Calculated properties

compound  case  theory  remark  result
untwisted double-layer MoS2 with staggered AbA BcB stacking order  biaxial strain ε = -1%, site order: bottom to top, uppercase = anion  optB86b-vdW  not checked against measurements; sensitive to the choice of valence shells  interlayer spacing d (between the facing atomic planes) 3.061 Å
amorphous GaZnO_x (Ga/Zn = 1/2)  Zn atom (bonded to 4 O at 1.88 to 2.17 Å), no defects, quench #2  HSE06 on r2SCAN geometries  such values missed their lab check; a learned potential made the glass  ⁶⁷Zn quadrupole coupling constant (C_Q) 27.2 MHz